DFT results

| crystal | space group | system | method | E_surf [J/m^2] |
|---|---|---|---|---|
| Ir3Sn2Bi (0001) | #189 | - | r2SCAN | 1.07 |
| BaCu6Au2Te3 | P4mm | (001) surface | r2SCAN | 0.51 |
| Os2TiAl (211) | #225 | - | r2SCAN | 3.06 |
| Re6IrB3 (21-31) | #186 | - | r2SCAN | 3.15 |